Calculated properties

Crystal & Symmetry & Case & Method & Remark & Work function [eV] \\
\hline
magnesium tin selenide Mg₃SnSe₄ & No. 121 & (100) surface plane, film thickness 9.2 Å & r2SCAN+D3(BJ) & - & 5.46 \\
intermetallic Fe₂Co₃(0001) slab & No. 166 & film thickness 10.1 Å & optPBE-vdW & not the ground state & 5.33 \\
intermetallic Ba₅Mg(110) slab & No. 123 & film thickness 9.2 Å & HISS & - & 2.38 \\
yttrium gallium germanide YGaGe & No. 156 & (112̄0) surface plane, film thickness 10.3 Å & PBEsol & - & 4.11 \\
intermetallic Ta₃Mo₂(110) slab & No. 139 & film thickness 4.5 Å & N12 & - & 4.28 \\
intermetallic InAl₈(001) slab & No. 139 & film thickness 6.0 Å & PBEsol & - & 4.47 \\
intermetallic ScV₄Ru₅(110) slab & No. 123 & film thickness 8.5 Å & HISS & - & 4.67 \\
intermetallic Ca₄La(112̄0) slab & No. 166 & film thickness 3.8 Å & r2SCAN+SOC & - & 2.86 \\
tantalum niobium carbide TaNb₂C₂ & No. 166 & (112̄0) surface plane, film thickness 6.3 Å & r2SCAN & - & 3.43 \\
intermetallic Mg₅Pd₄Sn(110) slab & No. 123 & film thickness 8.8 Å & PBEsol & - & 4.06 \\
magnesium nickel silicide MgNiSi & No. 62 & (010) surface plane, film thickness 9.9 Å & PBEsol & - & 4.41 \\
intermetallic NbMnRuIr(110) slab & No. 216 & film thickness 8.7 Å & vdW-DF & - & 4.26 \\